Calculated properties

Co6NbTa in P4/mmm (under uniaxial strain of +0.8% in the [001] direction) was studied in DFT (PBE), where its mean atomic volume equals 12.0 Å^3/atom. Within PET-OMAD-S+D3(BJ) (machine-learned potential), H2CdO2 in P-3m1 (under biaxial strain of -2.4% in the (0001) plane, other dimensions fixed) is found to have an E(ε) − E(0) of 5.893 meV atom⁻¹ and a mean in-plane stress (negative in compression) of -4.389 GPa.